Calculated properties

Formula	Symmetry	Case	Method	Remark	Result
uncovered (0001) face of ruthenium	-	surface Ru atom (bonded to H and 9 Ru; level with the adsorbate-free surface's top heavy atom; one of 3 alike) beside the adsorbed product of the step H2O → OH* + H* (H2O dissociates at a bond to H), adsorption density 0.99 nm⁻²	r²SCAN on r²SCAN+rVV10 geometries	the product may have lower forms	ground-state Bader charge of Ru 0.02 e; Bader charge on Ru in the core-hole state, including the charge of the hole -0.26 e; spread of the Ru 3d5/2 initial-state shifts across like atoms (highest minus lowest) 0.09 eV
methylated a-SiO2 slab modeling SiOCH, bearing 2.8 Si-CH3 groups and 1.4 OH groups per nm²	-	reaction Ru(dmbd)(CO)3 → Ru(dmbd)(CO)2* + CO (Ru(dmbd)(CO)3 = tricarbonyl(2,3-dimethylbutadiene)ruthenium) at a full inhibitor layer of (dimethylamino)trimethylsilane (bound by SiMe3(NMe2) + H* → SiC3H9* + C2H7N; 0.7 per nm²), surface cell area 1.45 nm², p = 10 Pa	transition-state theory on HSE06-D3(BJ)//r²SCAN+rVV10	not checked against measurements; a product has no bond to the surface, and might desorb; from a constrained structure, not a true saddle; one patch of a glass that a learned potential made; the slab may have a lower form; with estimated vibrations	log10 of the rate constant of the reverse reaction in s⁻¹ at 250 °C 9.2
am-InGaZnO4	-	O atom (bonded to 2 In, 1 Ga and 1 Zn; 3.15 Å from the defect) at an O vacancy (charge +2; the missing O was bonded to 1 In and 2 Ga; nearest metals Ga at 1.9 Å, Ga at 2.2 Å, In at 2.3 Å, Zn at 2.8 Å and Zn at 2.9 Å)	r2SCAN	not checked against measurements; a learned potential made the glass; without the cell's charged background, about 0.2 eV higher per unit of positive charge; with the core hole its sign may differ	O 1s binding energy shift in the initial-state approximation, relative to the O mean in the pristine film 0.12 eV; O 1s binding energy shift without final-state effects, relative to the same atom in the absence of the defect 0.16 eV
lacunar spinel GaTa4Se8	-	crystal structure from r2SCAN	LAK	-	Fermi velocity averaged over the Fermi surface 1.60 ×10⁵ m/s
gas-phase dissociative electron attachment e⁻ + ZnMe(dmae) → ZnMe + dmae⁻	-	dmae: 2-dimethylaminoethoxo	r²SCAN-D4//ωB97X-D3(BJ)	not checked against measurements	thermodynamic threshold energy at 0 K 2.35 eV
amorphous multicomponent oxide with In, Ga and Zn cations in a mole ratio of 3:1:2	-	In atom (bonded to 5 O; 2.42 Å from the defect) at an O vacancy (charge +2; the missing O was bonded to 3 In and 1 Zn; nearest metals In at 2.4 Å, In at 2.4 Å, In at 2.4 Å, Zn at 2.9 Å and In at 3.2 Å)	HSE06 on r²SCAN geometries	such values missed their lab check, which had only other elements; a learned potential made the glass	¹¹⁵In quadrupolar coupling constant C_Q 266 MHz
w-GaN:In with In at 8.33% of cation sites	-	no applied stress, one SQS realization with cell contents Ga44In4N48	HSE06	the same calculation in r2SCAN+rVV10 missed its lab check	high-frequency dielectric constant perpendicular to the c axis 5.20; ε∞,∥ 5.35
polar orthorhombic (space group No. 29) HfO2 co-substituted with Y (12.5% of cation sites) and Ti (6.25% of cation sites) plus compensating O-site vacancies (3.12% of O sites)	-	mechanically free, single Hf26Y4Ti2O62 SQS, monodomain, long axis as 1, polarization as 3, sign of P taken from the fluorite reference	HSE06	not checked against measurements; the polar phase is strongly distorted	stiffness matrix element C44 78 GPa; stiffness matrix element C55 67 GPa; stiffness matrix element C66 91 GPa
phosphorus at the Σ5 (210)[001] symmetric tilt grain boundary in fcc rhodium	-	solute coverage of one atom per 0.81 nm²	RPBE	the same calculation in r2SCAN missed its lab check	segregation energy at the most stable site, relative to a substitutional site in bulk Rh (negative = favorable segregation) -1.84 eV
Heusler ScPd2Sn	-	crystal structure from r2SCAN	PBEsol + Boltzmann transport with a constant mean free path	the same calculation in r2SCAN missed its lab check	295 K Hall concentration (unsigned, from the mean Hall coefficient) 1.59 ×10²² cm⁻³; μH/λ at 295 K (mean free path λ in nm) 2.79 cm2/V·s
gaseous InF3(PMe3)	-	name: trifluoro(trimethylphosphine)indium	B2GP-PLYP-D3(BJ)//ωB97X-D3(BJ)	not checked against measurements	vertical ionization energy 10.61 eV; AIE (cation is a loosely bound fragment complex) 9.01 eV; adiabatic EA 0.98 eV; negative-ion vertical detachment energy 2.53 eV
gas-phase reaction MoCpH(CO)3 + H2 → MoH2(CO)3 + CpH	-	-	ωB97M(2)//PBE0-D3(BJ)	not checked against measurements; the saddle lies below the separated products; oxidative addition wasn't searched	Δ‡H (one step, 298 K, from separated reactants) 269.0 kJ mol⁻¹
gaseous Sn2F4 in the saturated vapor over solid Sn2F4	-	molecules joined by long bonds, space group C2/c, 4 formula units per primitive cell	r²SCAN-D4//rev-vdW-DF2	the same calculation in rev-vdW-DF2 missed its lab check on differences between like compounds; melting and decomposition are ignored	yi at T_sat(1 Torr) 0.75
uncovered (100) face of copper	-	surface Cu atom (bonded to 8 Cu, and to O of the adsorbate; 0.1 Å above the adsorbate-free surface's top heavy atom; one of 4 alike) beside reacted O3 (split into O (on Cu) and O2 (on Cu)), adsorption density 0.99 nm⁻²	r²SCAN+rVV10	other products may be lower	shortest Cu–Cu bond length 2.45 Å; upper end of the Cu–Cu bond-length range 2.62 Å; d(Cu–O_ads) 1.91 Å
the reaction C2H2* → 2 CH* on W(110)	-	-	harmonic transition-state theory on RPBE//rev-vdW-DF2	-	log10(kf/s⁻¹) at 200 °C 2.2; log10(kf/s⁻¹) at 300 °C 4.2; log10(kf/s⁻¹) at 400 °C 5.6; log10 of the reverse rate constant in s⁻¹ at 300 °C, per site at unit coverages 0.9; log10 of the fraction of gas-phase collisions with the surface that lead to reaction at 300 °C 0.0
rutile GeO2	-	vacancy-vacancy pair (V_O–V_Ge), charge -1, spin 1/2, about Cs symmetry, nucleus: Ge with 6 O at 1.87 to 1.90 Å, 1.9 Å from the atom with the most spin	HSE06	-	e²qQ/h of ⁷³Ge 13.5 MHz; electric field gradient asymmetry parameter 0.17; Voronoi atomic spin population ρ -0.008 electrons; s-orbital spin population in the atom's PAW sphere -0.004 electrons; atomic p spin population ρp (PAW sphere) -0.009 electrons; atomic d spin population ρd (PAW sphere) -0.001 electrons
the gas-phase dissociative ionization e⁻ + GeH2F2 → GeH2F⁺ + F + 2 e⁻	-	-	CCSD(T)//ωB97X-D3(BJ)	not checked against measurements	thermodynamic threshold energy at 0 K 13.83 eV
the reaction SiHOH* → OH* + SiH* on Mo(111)	-	-	RPBE//rev-vdW-DF2	not checked against measurements	reaction energy relative to isolated adsorbed species, without coadsorbate interactions -0.28 eV
Ni2Si	Pnma	boron replacing silicon	RPBE + defect scattering theory	not checked against measurements	direction-averaged residual resistivity per atomic percent in the dilute limit 5.39 μΩ cm per at.%
m-HfO2	-	hydrogen replacing oxygen, O site with CN = 3, charge q = -1, H off-site in the optimized geometry, carrier scattering excluded, defect conc. 1E20/cm³	PBEsol (partly with r²SCAN force constants) + T-matrix and Boltzmann transport	the same calculation in r2SCAN missed its lab check on dopants that give free carriers; the defect's scattering is probably a little low; the change in the bonds probably reaches beyond the atoms calculated; the host's anharmonic force constants fit less well than usual; rough, as an atom is too loosely held to be harmonic	average phonon-defect scattering rate at 1.5 THz due to force-constant changes only 12 ns⁻¹; average phonon-defect scattering rate at 2 THz due to force-constant changes only 81 ns⁻¹; average phonon-defect scattering rate at 3 THz due to force-constant changes only 65 ns⁻¹; average phonon-defect scattering rate at 4 THz due to force-constant changes only 67 ns⁻¹; average phonon-defect scattering rate at 6 THz due to force-constant changes only 76 ns⁻¹; average phonon-defect scattering rate at 8 THz due to force-constant changes only 100 ns⁻¹
Cl2 adsorbed on the chlorine-terminated Si0.5Ge0.5(100) surface with a (2×1) dimer reconstruction and a single Cl on each dimer atom	-	coverage 0.82 per nm², reacted: split into 2 × Cl (on Si), 1 Cl-Cl bond opened	ωB97M-V//r²SCAN+rVV10	not checked against measurements; one random arrangement of the alloy; other products may be lower	reactive adsorption energy E_ads vs. gas-phase adsorbate (more negative = stronger binding) -1.97 eV
bilayer of H-MoSTe (S-Mo-Te from the bottom) on WSe2 in AbA BcB stacking	-	sites labeled bottom to top, uppercase for anions and lowercase for cations, strained to the same lattice parameter	r²SCAN+rVV10	not checked against measurements	computed energy band gap 0.5 eV
gaseous tetraethoxotitanium (Ti(OEt)4)	-	C atom (bonded to 3 H and C; one of 4 alike), isolated molecule	r²SCAN ΔSCF on r²SCAN+rVV10 geometries	-	binding energy Eb of the carbon 1s level with respect to the vacuum level on a scale anchored to one measured peak 290.40 eV; C 1s CLS relative to C coordinated to 4 H in an isolated CH4 molecule -0.44 eV; initial-state contribution to the C 1s core-level shift relative to C bonded to 4 H in gas-phase CH4 0.33 eV; C 1s BE shift due to final-state effects, referenced to C with 4 bonded H neighbors in CH4 vapor -0.77 eV
interstitial Mo in amorphous Nb2O5	-	+2 charge state, Fermi level at the middle of the gap, averaged over supercells using the most stable site in each	PBEsol on r²SCAN geometries	not checked against measurements; a learned potential made the glass	E_sol (ref. bulk Mo) -1.47 eV; solution energy (atomic Mo reference) -8.59 eV